Relaxed structures from a DFT study of N on Se's site at the I2 stacking fault on (0001) in CdSe (P63mc)

They can include metastable forms, forms that only their symmetry keeps from distorting, and reference structures, such as a clean host or a free molecule. Many lattices were held, and may come from another functional. Learned potentials proposed many of the starting structures, and made any amorphous part.

A periodic cell with the fault and a point defect at one site (96 Cd, 1 N and 95 Se atoms, charge -1), relaxed in r2SCAN:
192
Lattice="13.0401 -7.5287 0 0 15.0574 0 -2.1733 -1.2548 28.355" pbc="T T T"
Cd 6.521 -3.763 0.008
Cd 10.868 -3.765 0.011
Cd 4.348 0 0
Cd 8.694 0 0.006
Cd 2.173 3.766 0
Cd 6.519 3.764 0.013
Cd 10.869 3.765 0.008
Cd 0.001 7.529 0.008
Cd 4.347 7.53 0.006
Cd 8.695 7.531 0.008
Cd 13.038 7.527 -0.003
Cd 2.173 11.295 0.011
Se 6.518 -3.759 2.673
Se 10.872 -3.764 2.676
Se 0 0.002 2.662
Se 4.348 0.002 2.664
Se 8.691 0.005 2.672
Se 2.175 3.767 2.664
Se 6.518 3.765 2.679
Se 10.873 3.769 2.673
Se 0.002 7.526 2.673
Se 4.348 7.526 2.672
Se 8.699 7.534 2.673
Se 2.175 11.299 2.676
Cd 10.876 -6.274 3.579
Cd 4.347 -2.5 3.579
Cd 8.696 -2.507 3.565
Cd 2.174 1.256 3.556
Cd 6.515 1.254 3.579
Cd 10.868 1.257 3.564
Cd 0.007 5.017 3.58
Cd 4.342 5.017 3.58
Cd 8.695 5.022 3.564
Cd 2.176 8.786 3.565
Cd 6.521 8.786 3.564
Cd 0.003 12.558 3.579
Se 10.885 -6.281 6.239
Se 4.345 -2.489 6.239
Se 8.696 -2.51 6.225
Se 6.501 1.247 6.239
Se 2.172 1.255 6.212
Se 10.866 1.256 6.225
Se 0.016 5.009 6.24
Se 4.329 5.009 6.24
Se 8.691 5.019 6.225
Se 2.173 8.787 6.226
Se 6.519 8.784 6.225
Se 0.002 12.569 6.239
Cd 6.515 -3.76 7.119
Cd 10.871 -3.766 7.127
Cd 8.687 0.003 7.119
Cd 6.515 3.763 7.124
Cd 10.872 3.77 7.119
Cd 0 7.524 7.12
Cd 4.345 7.523 7.12
Cd 8.699 7.532 7.119
Cd 2.173 11.299 7.126
Cd 0.026 0.016 7.185
Cd 4.319 0.016 7.185
Cd 2.172 3.733 7.185
Se 6.513 -3.76 9.777
Se 10.879 -3.771 9.779
Se 0.077 0.044 9.835
Se 4.271 0.044 9.834
Se 8.686 0.004 9.777
Se 2.174 3.675 9.835
Se 6.51 3.758 9.777
Se 10.876 3.769 9.777
Se 0.001 7.519 9.778
Se 4.346 7.519 9.778
Se 8.702 7.534 9.777
Se 2.175 11.306 9.779
Cd 8.704 -2.516 10.646
Cd 8.684 5.014 10.645
Cd 2.173 8.795 10.647
Cd 10.896 -6.295 10.672
Cd 4.352 -2.474 10.671
Cd 6.492 1.234 10.67
Cd 10.867 1.255 10.66
Cd 0.033 5.004 10.673
Cd 4.315 5.004 10.67
Cd 6.52 8.783 10.66
Cd -0.003 12.583 10.671
Cd 2.175 1.254 11.118
Se 10.972 -6.249 13.323
Se 8.698 -2.513 13.307
Se 4.275 -2.434 13.323
N 2.175 1.252 13.297
Se 6.418 1.28 13.322
Se 10.868 1.253 13.32
Se 0.031 4.914 13.324
Se 4.319 4.915 13.322
Se 8.691 5.017 13.306
Se 2.174 8.786 13.308
Se 6.521 8.783 13.319
Se 0.075 12.623 13.323
Cd 2.175 -0.808 14.013
Cd 0.392 2.28 14.013
Cd 3.958 2.282 14.011
Cd 6.504 -1.244 14.138
Cd 2.175 6.251 14.138
Cd 10.886 6.283 14.138
Cd 8.752 -5.044 14.152
Cd 10.918 -1.295 14.152
Cd 8.638 2.485 14.151
Cd 6.472 6.235 14.151
Cd 0.008 10.098 14.153
Cd 4.34 10.098 14.152
Se 2.174 -1.218 16.728
Se 0.035 2.488 16.728
Se 4.313 2.488 16.727
Se 8.703 -5.026 16.825
Se 10.877 -1.26 16.825
Se 6.512 -1.25 16.821
Se 8.686 2.503 16.824
Se 2.174 6.262 16.822
Se 6.512 6.268 16.824
Se 10.878 6.279 16.822
Se 0 10.047 16.826
Se 4.349 10.047 16.825
Cd 10.919 -3.795 17.64
Cd 6.468 3.733 17.64
Cd 2.175 11.35 17.642
Cd 6.531 -3.756 17.689
Cd 0.03 0.015 17.685
Cd 4.319 0.014 17.684
Cd 8.691 -0.013 17.689
Cd 2.174 3.73 17.684
Cd 10.858 3.773 17.689
Cd 0.013 7.53 17.69
Cd 4.336 7.53 17.689
Cd 8.697 7.515 17.69
Se 10.878 -3.772 20.333
Se 6.508 3.756 20.332
Se 2.173 11.304 20.333
Se 6.524 -3.767 20.367
Se -0.001 -0.002 20.364
Se 4.346 -0.002 20.363
Se 8.696 -0.006 20.367
Se 2.173 3.762 20.363
Se 10.86 3.761 20.368
Se 0.001 7.531 20.368
Se 4.344 7.532 20.367
Se 8.688 7.523 20.368
Cd 8.706 -5.019 21.23
Cd 2.173 -1.255 21.242
Cd 6.519 -1.256 21.239
Cd 10.871 -1.269 21.232
Cd 0.001 2.507 21.242
Cd 4.345 2.507 21.242
Cd 8.678 2.509 21.233
Cd 2.173 6.271 21.24
Cd 6.513 6.259 21.232
Cd 10.866 6.272 21.239
Cd 0.007 10.047 21.231
Cd 4.338 10.047 21.232
Se 8.695 -5.018 23.908
Se 2.174 -1.256 23.916
Se 6.521 -1.256 23.915
Se 10.868 -1.257 23.91
Se 0 2.51 23.916
Se 4.348 2.51 23.916
Se 8.689 2.509 23.91
Se 2.173 6.274 23.916
Se 6.518 6.269 23.91
Se 10.866 6.273 23.915
Se 0.002 10.039 23.908
Se 4.345 10.039 23.91
Cd 6.521 -3.766 24.797
Cd 10.866 -3.765 24.801
Cd 0 -0.001 24.798
Cd 4.348 0 24.799
Cd 8.695 -0.001 24.796
Cd 2.175 3.764 24.799
Cd 6.52 3.764 24.806
Cd 10.866 3.761 24.792
Cd -0.001 7.529 24.797
Cd 4.348 7.53 24.797
Cd 8.69 7.529 24.792
Cd 2.173 11.291 24.8
Se 6.521 -3.765 27.469
Se 10.865 -3.763 27.47
Se 0 0 27.467
Se 4.349 0.002 27.469
Se 8.694 0.001 27.468
Se 2.175 3.765 27.469
Se 6.52 3.764 27.476
Se 10.867 3.762 27.464
Se 0 7.531 27.469
Se 4.347 7.53 27.469
Se 8.692 7.531 27.464
Se 2.173 11.291 27.469

A periodic cell with the fault and a point defect at one site (96 Cd, 1 N and 95 Se atoms, charge -1), relaxed in r2SCAN:
192
Lattice="13.0401 -7.5287 0 0 15.0574 0 -2.1733 -1.2548 28.355" pbc="T T T"
Se 6.525 -3.765 2.656
Se 10.87 -3.763 2.658
Se 0.005 0.001 2.652
Se 4.349 0 2.659
Se 8.698 0 2.66
Se 2.176 3.763 2.659
Se 6.525 3.765 2.656
Se 10.873 3.764 2.665
Se 0.003 7.53 2.656
Se 4.351 7.53 2.659
Se 8.698 7.532 2.665
Se 2.177 11.292 2.657
Cd 4.352 -2.51 3.548
Cd 6.524 1.256 3.547
Cd 0.004 5.021 3.548
Cd 4.351 5.019 3.546
Cd 8.697 5.019 3.55
Cd 10.876 -6.273 3.552
Cd 8.696 -2.509 3.552
Cd 2.175 1.254 3.551
Cd 10.87 1.253 3.556
Cd 2.177 8.783 3.552
Cd 6.522 8.784 3.555
Cd 0.007 12.552 3.552
Se 10.877 -6.274 6.218
Se 4.35 -2.504 6.214
Se 8.695 -2.502 6.218
Se 2.177 1.257 6.215
Se 6.521 1.257 6.212
Se 10.863 1.254 6.221
Se 0.007 5.02 6.214
Se 4.349 5.019 6.212
Se 8.693 5.019 6.215
Se 2.181 8.782 6.218
Se 6.517 8.782 6.221
Se 0.005 12.557 6.218
Cd 6.523 -3.763 7.108
Cd 10.87 -3.761 7.107
Cd 0.011 0.007 7.135
Cd 4.35 0.006 7.118
Cd 8.687 0.006 7.131
Cd 2.18 3.764 7.117
Cd 6.518 3.764 7.117
Cd 10.871 3.768 7.106
Cd 0.002 7.531 7.108
Cd 4.348 7.52 7.131
Cd 8.699 7.531 7.106
Cd 2.178 11.295 7.107
Se 6.518 -3.767 9.768
Se 10.864 -3.755 9.767
Se 0.027 0.018 9.796
Se 4.347 0.007 9.776
Se 8.668 0.019 9.793
Se 2.177 3.765 9.776
Se 6.519 3.766 9.775
Se 10.873 3.773 9.767
Se -0.005 7.531 9.768
Se 4.348 7.501 9.792
Se 8.702 7.533 9.766
Se 2.178 11.29 9.767
Cd 10.875 -6.266 10.662
Cd 4.347 -2.503 10.666
Cd 8.688 -2.501 10.66
Cd 2.202 1.274 10.731
Cd 6.493 1.274 10.729
Cd 10.861 1.262 10.659
Cd 0.003 5.02 10.666
Cd 4.348 4.989 10.728
Cd 8.693 5.021 10.664
Cd 2.175 8.778 10.66
Cd 6.521 8.779 10.658
Cd 0.008 12.555 10.662
Se 10.875 -6.263 13.318
Se 4.347 -2.493 13.316
Se 8.684 -2.503 13.317
Se 10.859 1.265 13.317
Se 0.012 5.015 13.316
Se 8.682 5.016 13.314
Se 2.172 8.776 13.317
Se 6.522 8.776 13.316
Se 0.01 12.554 13.319
Se 2.25 1.302 13.381
Se 6.443 1.303 13.378
Se 4.347 4.933 13.377
Cd 8.693 -5.016 14.207
Cd 10.877 -1.257 14.181
Cd 2.171 -1.216 14.216
Cd 6.523 -1.216 14.214
Cd 0.029 2.493 14.217
Cd 8.664 2.493 14.214
Cd 2.206 6.262 14.213
Cd 6.489 6.262 14.213
Cd 10.857 6.272 14.181
Cd 0 10.041 14.208
Cd 4.347 10.053 14.181
Cd 4.348 2.514 14.668
Se 10.869 -1.257 16.841
N 4.346 2.512 16.848
Se 10.861 6.273 16.842
Se 4.345 10.044 16.841
Se 8.691 -5.018 16.867
Se 2.248 -1.179 16.868
Se 6.442 -1.178 16.866
Se 0.102 2.539 16.868
Se 8.589 2.539 16.865
Se 2.199 6.171 16.865
Se 6.491 6.172 16.865
Se -0.002 10.038 16.867
Cd 4.344 0.452 17.565
Cd 2.562 3.54 17.567
Cd 6.13 3.542 17.564
Cd 10.921 -3.784 17.7
Cd 6.506 -3.702 17.699
Cd 0.015 0.01 17.675
Cd 8.675 0.011 17.673
Cd 10.808 3.746 17.7
Cd 0.044 7.489 17.699
Cd 4.345 7.51 17.673
Cd 8.646 7.491 17.7
Cd 2.182 11.352 17.7
Se 4.344 0.047 20.284
Se 2.212 3.738 20.285
Se 6.475 3.738 20.285
Se 6.517 -3.753 20.373
Se 10.875 -3.773 20.374
Se -0.01 -0.006 20.36
Se 8.697 -0.006 20.358
Se 10.852 3.755 20.374
Se 0.009 7.52 20.373
Se 4.344 7.534 20.358
Se 8.679 7.52 20.374
Se 2.17 11.304 20.374
Cd 8.69 -5.021 21.233
Cd 10.866 -1.258 21.236
Cd 2.204 -1.22 21.196
Cd 6.485 -1.219 21.197
Cd 0.045 2.517 21.197
Cd 8.641 2.517 21.197
Cd 2.187 6.225 21.197
Cd 6.501 6.225 21.197
Cd 10.861 6.27 21.237
Cd -0.003 10.036 21.233
Cd 4.344 10.039 21.236
Cd 4.344 2.507 21.288
Se 8.69 -5.023 23.911
Se 2.178 -1.255 23.886
Se 6.512 -1.254 23.886
Se 10.861 -1.258 23.914
Se 0.004 2.509 23.886
Se 8.684 2.509 23.886
Se 2.172 6.263 23.887
Se 6.517 6.262 23.887
Se 10.866 6.271 23.915
Se -0.003 10.034 23.911
Se 4.344 10.032 23.914
Se 4.345 2.506 23.951
Cd 6.517 -3.759 24.778
Cd 10.871 -3.773 24.778
Cd 0.009 0.002 24.772
Cd 4.344 -0.014 24.794
Cd 8.681 0.003 24.775
Cd 2.162 3.766 24.794
Cd 6.527 3.765 24.797
Cd 10.856 3.755 24.779
Cd 0.005 7.519 24.777
Cd 4.345 7.513 24.775
Cd 8.683 7.52 24.779
Cd 2.17 11.298 24.778
Se 6.52 -3.766 27.455
Se 10.867 -3.769 27.455
Se 0.001 -0.003 27.45
Se 4.346 -0.007 27.467
Se 8.692 -0.002 27.453
Se 2.17 3.763 27.467
Se 6.524 3.764 27.47
Se 10.864 3.759 27.456
Se 0.001 7.525 27.455
Se 4.347 7.524 27.453
Se 8.69 7.525 27.456
Se 2.172 11.291 27.455
Cd 8.692 -5.022 28.341
Cd 2.169 -1.259 28.345
Cd 6.523 -1.259 28.346
Cd 10.866 -1.258 28.339
Cd -0.003 2.503 28.345
Cd 4.347 2.506 28.34
Cd 2.174 6.274 28.345
Cd 10.866 6.271 28.335
Cd -0.001 10.034 28.34
Cd 4.346 10.035 28.339
Cd 8.696 2.503 28.351
Cd 6.518 6.274 28.351

A periodic cell with the fault and a point defect at one site (96 Cd, 1 N and 95 Se atoms, charge -1), relaxed in r2SCAN:
192
Lattice="13.0401 -7.5287 0 0 15.0574 0 -2.1733 -1.2548 28.355" pbc="T T T"
Cd 6.521 -3.764 0.019
Cd 10.869 -3.772 0.034
Cd 0 0.001 0.011
Cd 4.339 0.003 0.034
Cd 8.694 0.001 0.02
Cd 2.172 3.757 0.034
Cd 6.52 3.765 0.02
Cd 10.872 3.77 0.034
Cd 0 7.53 0.019
Cd 4.348 7.53 0.019
Cd 8.701 7.532 0.033
Cd 2.167 11.299 0.034
Se 6.521 -3.763 2.68
Se 10.87 -3.784 2.694
Se 0.001 0.001 2.667
Se 4.329 0.01 2.694
Se 8.695 0.002 2.681
Se 2.173 3.744 2.694
Se 6.522 3.766 2.68
Se 10.885 3.778 2.693
Se 0.002 7.529 2.68
Se 4.349 7.53 2.681
Se 8.714 7.539 2.693
Se 2.158 11.306 2.694
Cd 10.895 -6.289 3.641
Cd 4.345 -2.507 3.576
Cd 8.702 -2.511 3.574
Cd 2.146 1.239 3.642
Cd 6.515 1.252 3.576
Cd 10.869 1.264 3.575
Cd 0.002 5.017 3.576
Cd 4.341 5.016 3.575
Cd 8.698 5.022 3.575
Cd 2.176 8.792 3.574
Cd 6.529 8.781 3.575
Cd 0.002 12.581 3.641
Se 4.347 -2.509 6.23
Se 8.709 -2.514 6.232
Se 6.509 1.245 6.233
Se 10.866 1.269 6.233
Se 0.001 5.018 6.23
Se 4.334 5.014 6.233
Se 8.696 5.02 6.229
Se 2.178 8.798 6.232
Se 6.533 8.775 6.233
Se 10.941 -6.316 6.29
Se 2.101 1.212 6.291
Se 0.001 12.632 6.289
Cd 6.522 -3.764 7.106
Cd 10.875 -3.794 7.13
Cd 4.318 0.008 7.132
Cd 8.694 0.001 7.119
Cd 2.166 3.734 7.131
Cd 6.521 3.764 7.106
Cd 10.89 3.786 7.13
Cd 0.002 7.529 7.106
Cd 4.349 7.529 7.119
Cd 8.724 7.537 7.129
Cd 2.152 11.315 7.13
Cd 0.001 -0.001 7.571
Se 10.9 -3.866 9.783
Se 6.529 -3.769 9.767
N 0 -0.001 9.751
Se 4.243 0.023 9.784
Se 8.694 -0.001 9.78
Se 2.142 3.662 9.783
Se 6.514 3.76 9.767
Se 10.939 3.842 9.783
Se 0.001 7.537 9.767
Se 4.348 7.528 9.779
Se 8.797 7.55 9.782
Se 2.103 11.371 9.782
Cd 11.256 -6.5 10.466
Cd 1.782 1.028 10.466
Cd 0 12.997 10.465
Cd 4.335 -2.502 10.596
Cd 8.747 -2.547 10.61
Cd 6.463 1.228 10.61
Cd 10.874 1.317 10.61
Cd 0.002 5.003 10.596
Cd 4.296 4.982 10.61
Cd 8.707 5.025 10.597
Cd 2.169 8.847 10.61
Cd 6.579 8.756 10.609
Se 10.902 -6.293 13.182
Se 2.138 1.235 13.182
Se 0.002 12.588 13.182
Se 4.339 -2.505 13.28
Se 8.704 -2.514 13.283
Se 6.511 1.248 13.283
Se 10.867 1.266 13.283
Se 0 5.01 13.28
Se 4.337 5.014 13.282
Se 8.703 5.024 13.281
Se 2.175 8.794 13.283
Se 6.53 8.777 13.282
Cd 8.747 -5.05 14.094
Cd 6.518 -1.267 14.146
Cd 2.146 -1.238 14.137
Cd 10.878 -1.25 14.145
Cd 0 2.477 14.137
Cd 4.293 2.478 14.093
Cd 8.684 2.517 14.145
Cd 2.162 6.278 14.146
Cd 6.522 6.262 14.145
Cd 10.897 6.29 14.135
Cd 4.357 10.046 14.145
Cd 0.002 10.099 14.094
Se 8.706 -5.026 16.785
Se 2.174 -1.253 16.814
Se 6.523 -1.258 16.822
Se 10.87 -1.251 16.822
Se 0.001 2.509 16.814
Se 4.334 2.502 16.784
Se 8.69 2.51 16.822
Se 2.172 6.277 16.822
Se 6.519 6.271 16.822
Se 10.87 6.275 16.813
Se 4.352 10.039 16.822
Se 0.001 10.053 16.785
Cd 6.538 -3.774 17.686
Cd 10.867 -3.766 17.691
Cd 0.002 0.001 17.698
Cd 4.346 0.003 17.693
Cd 8.695 0 17.699
Cd 2.175 3.762 17.693
Cd 6.503 3.755 17.684
Cd 10.87 3.766 17.691
Cd 0.001 7.548 17.687
Cd 4.347 7.53 17.699
Cd 8.697 7.531 17.69
Cd 2.172 11.294 17.691
Se 6.522 -3.768 20.364
Se 10.864 -3.764 20.367
Se -0.001 -0.001 20.372
Se 4.346 0 20.369
Se 8.692 -0.002 20.374
Se 2.173 3.764 20.369
Se 6.512 3.76 20.362
Se 10.865 3.762 20.367
Se -0.002 7.532 20.365
Se 4.344 7.529 20.374
Se 8.69 7.528 20.367
Se 2.172 11.291 20.367
Cd 8.687 2.51 21.249
Cd 6.518 6.269 21.249
Cd 10.863 6.272 21.249
Cd 8.693 -5.02 21.255
Cd 2.173 -1.257 21.252
Cd 6.518 -1.259 21.253
Cd 10.868 -1.255 21.255
Cd -0.003 2.51 21.252
Cd 4.343 2.508 21.26
Cd 2.168 6.274 21.253
Cd -0.002 10.039 21.255
Cd 4.347 10.039 21.255
Se 8.693 -5.018 23.924
Se 2.174 -1.257 23.922
Se 6.519 -1.256 23.925
Se 10.866 -1.256 23.926
Se -0.002 2.512 23.923
Se 4.346 2.509 23.93
Se 8.69 2.51 23.92
Se 2.171 6.274 23.925
Se 6.518 6.271 23.92
Se 10.866 6.274 23.919
Se 0 10.038 23.924
Se 4.345 10.039 23.926
Cd 6.52 -3.765 24.819
Cd 10.866 -3.766 24.822
Cd 0 0 24.808
Cd 4.345 -0.002 24.819
Cd 8.692 0.001 24.815
Cd 2.171 3.764 24.819
Cd 6.52 3.765 24.821
Cd 10.864 3.763 24.809
Cd -0.001 7.529 24.819
Cd 4.347 7.528 24.815
Cd 8.691 7.528 24.808
Cd 2.171 11.293 24.822
Se 6.525 -3.766 27.484
Se 10.867 -3.767 27.488
Se 0 0.001 27.472
Se 4.343 -0.003 27.484
Se 8.694 0.006 27.481
Se 2.169 3.763 27.484
Se 6.523 3.766 27.487
Se 10.866 3.765 27.473
Se 0.001 7.534 27.484
Se 4.351 7.527 27.481
Se 8.693 7.529 27.472
Se 2.171 11.295 27.487

A periodic cell with the fault and a point defect at one site (96 Cd, 1 N and 95 Se atoms, charge -1), relaxed in r2SCAN:
192
Lattice="13.0401 -7.5287 0 0 15.0574 0 -2.1733 -1.2548 28.355" pbc="T T T"
Cd 6.52 -3.764 0.009
Cd 10.873 -3.796 0.039
Cd 4.313 0.012 0.04
Cd 8.692 0.001 0.033
Cd 2.165 3.733 0.04
Cd 6.518 3.765 0.01
Cd 10.889 3.787 0.042
Cd -0.001 7.531 0.01
Cd 4.345 7.529 0.033
Cd 8.721 7.54 0.04
Cd 2.148 11.316 0.04
Cd -0.005 0 0.489
Se 10.896 -3.869 2.693
Se 6.526 -3.769 2.67
N -0.005 -0.001 2.671
Se 4.238 0.026 2.694
Se 8.689 0 2.694
Se 2.14 3.662 2.693
Se 6.509 3.76 2.671
Se 10.938 3.842 2.695
Se -0.003 7.538 2.67
Se 4.343 7.529 2.694
Se 8.793 7.553 2.694
Se 2.097 11.372 2.694
Cd 11.25 -6.502 3.391
Cd 1.778 1.029 3.39
Cd -0.003 12.998 3.391
Cd 4.333 -2.502 3.498
Cd 8.741 -2.549 3.523
Cd 6.458 1.232 3.524
Cd 10.872 1.316 3.524
Cd -0.002 5.005 3.498
Cd 4.294 4.98 3.524
Cd 8.702 5.025 3.501
Cd 2.161 8.847 3.525
Cd 6.574 8.761 3.525
Se 10.908 -6.298 6.111
Se 2.13 1.231 6.11
Se -0.001 12.596 6.11
Se 4.353 -2.513 6.183
Se 8.704 -2.516 6.197
Se 6.507 1.247 6.198
Se 10.864 1.269 6.198
Se -0.001 5.027 6.182
Se 4.333 5.012 6.198
Se 8.686 5.015 6.185
Se 2.173 8.797 6.199
Se 6.53 8.776 6.199
Cd 10.882 -3.811 7.022
Cd 4.296 0.01 7.022
Cd 2.155 3.717 7.022
Cd 10.899 3.802 7.022
Cd 8.742 7.539 7.023
Cd 2.14 11.331 7.022
Cd 6.522 -3.766 7.06
Cd 0 0 7.114
Cd 8.692 -0.001 7.058
Cd 6.515 3.762 7.061
Cd -0.001 7.532 7.06
Cd 4.346 7.528 7.059
Se 6.518 -3.763 9.737
Se 10.867 -3.771 9.711
Se 4.339 0.003 9.712
Se 8.693 0.001 9.736
Se 2.172 3.756 9.711
Se 6.522 3.765 9.738
Se 10.874 3.769 9.712
Se 0 7.527 9.737
Se 4.347 7.528 9.737
Se 8.701 7.533 9.712
Se 2.168 11.297 9.711
Se 0.001 0 9.777
Cd 10.859 -6.268 10.617
Cd 4.338 -2.504 10.596
Cd 8.701 -2.514 10.599
Cd 2.183 1.26 10.619
Cd 6.511 1.251 10.601
Cd 10.867 1.264 10.6
Cd 0 5.008 10.595
Cd 4.339 5.013 10.601
Cd 8.704 5.025 10.593
Cd 2.173 8.792 10.6
Cd 6.528 8.78 10.6
Cd 0.002 12.538 10.617
Se 10.865 -6.271 13.288
Se 4.348 -2.509 13.273
Se 8.695 -2.508 13.276
Se 2.177 1.257 13.291
Se 6.518 1.254 13.277
Se 10.867 1.257 13.277
Se 0 5.02 13.272
Se 4.344 5.018 13.277
Se 8.695 5.021 13.27
Se 2.175 8.785 13.276
Se 6.521 8.784 13.277
Se 0.001 12.545 13.289
Cd 8.69 -5.015 14.166
Cd 2.177 -1.256 14.165
Cd 6.521 -1.255 14.162
Cd 10.868 -1.254 14.162
Cd 0 2.514 14.164
Cd 4.351 2.513 14.173
Cd 8.692 2.511 14.157
Cd 2.172 6.275 14.162
Cd 6.52 6.273 14.157
Cd 10.866 6.273 14.163
Cd 0.002 10.034 14.166
Cd 4.348 10.04 14.162
Se 8.695 -5.014 16.834
Se 2.179 -1.255 16.834
Se 6.523 -1.253 16.832
Se 10.87 -1.254 16.832
Se 0.002 2.515 16.833
Se 4.352 2.513 16.841
Se 8.694 2.512 16.827
Se 2.176 6.276 16.832
Se 6.522 6.274 16.827
Se 10.869 6.276 16.831
Se 0.005 10.038 16.834
Se 4.349 10.041 16.833
Cd 6.522 -3.761 17.731
Cd 10.869 -3.762 17.732
Cd 0.005 0.003 17.719
Cd 4.35 0.002 17.73
Cd 8.697 0.004 17.725
Cd 2.176 3.767 17.73
Cd 6.527 3.769 17.734
Cd 10.869 3.764 17.718
Cd 0.003 7.53 17.73
Cd 4.351 7.531 17.725
Cd 8.694 7.532 17.718
Cd 2.176 11.295 17.733
Se 6.525 -3.764 20.396
Se 10.868 -3.765 20.398
Se 0.002 0.002 20.383
Se 4.344 -0.001 20.396
Se 8.695 0.008 20.392
Se 2.17 3.764 20.395
Se 6.525 3.768 20.399
Se 10.868 3.766 20.382
Se 0.002 7.535 20.395
Se 4.353 7.528 20.391
Se 8.694 7.531 20.382
Se 2.172 11.296 20.399
Cd 8.696 -5.025 21.299
Cd 2.167 -1.251 21.301
Cd 6.523 -1.251 21.285
Cd 10.868 -1.252 21.287
Cd -0.001 2.504 21.3
Cd 4.348 2.511 21.286
Cd 8.701 2.517 21.3
Cd 2.177 6.276 21.284
Cd 6.529 6.279 21.299
Cd 10.868 6.276 21.275
Cd -0.005 10.046 21.299
Cd 4.349 10.039 21.287
Se 6.52 -1.254 23.946
Se 10.867 -1.254 23.947
Se 4.348 2.511 23.947
Se 2.173 6.274 23.945
Se 10.865 6.275 23.931
Se 4.346 10.039 23.947
Se 8.696 -5.039 23.958
Se 2.153 -1.245 23.96
Se -0.002 2.489 23.959
Se 8.711 2.523 23.959
Se 6.539 6.284 23.959
Se -0.017 10.052 23.959
Cd 6.527 -3.767 24.839
Cd 10.867 -3.767 24.841
Cd 4.34 -0.004 24.84
Cd 8.693 0.009 24.841
Cd 2.166 3.761 24.839
Cd 6.524 3.767 24.841
Cd 0.001 7.538 24.839
Cd 4.352 7.524 24.84
Cd 2.17 11.296 24.842
Cd -0.031 -0.016 24.907
Cd 10.867 3.798 24.907
Cd 8.721 7.514 24.907
Se 6.534 -3.768 27.497
Se 10.866 -3.766 27.495
Se 4.334 -0.01 27.498
Se 8.688 0.016 27.498
Se 2.157 3.76 27.497
Se 6.521 3.767 27.495
Se 0.003 7.544 27.497
Se 4.355 7.519 27.498
Se 2.17 11.296 27.496
Se -0.08 -0.044 27.556
Se 10.865 3.852 27.556
Se 8.766 7.486 27.555
